| formula | symmetry | case | functional | result |
|---|---|---|---|---|
| rhombohedral GaSiAsSe | R3m | - | r²SCAN+rVV10 | atomic volume 23.7 Å³ per atom |
| tetragonal Mg₃NiO₄ | P4/mmm | temperature: 300, grain: 20 | Boltzmann equation in PET-OMat, on a structure that the potential relaxed and DFT didn't | orientationally averaged lattice thermal conductivity κ_lat with grain-boundary scattering (d = 20 nm, T = 300 K, ML potential, BTE) 8.81 W m-1 K-1 |